Formula, Case, Theory, Calculated Kane energy at the minimum direct band gap [eV]
3R-YCuO2, "gap: HSE06, wavelength: 589, thickness: 500", r2SCAN, 2.48